Compound, System, Method, Remark, BE(C 1s) relative to E_vac of the surface prior to adsorption (single-line experimental calibration) [eV]
(101) surface of α-cristobalite SiO2 with a single-silanol density of 4.9 nm⁻², "C atom (in CHNiO2; bonded to H, 2 O and Ni) of the adsorbed product of the step O-Ni(C5H5)* + HCOOH → O-Ni(O2CH)* + CpH (earlier: NiCp2 binds at O-H and loses Cp as CpH), adsorbed at an areal density of 0.61/nm²", HSE06 ΔSCF on r²SCAN+rVV10 geometries, "its lab check passed, but had no case like this; the product may have lower forms; less sure, as electrons probably drifted into a level that the hole pulls down", 294.84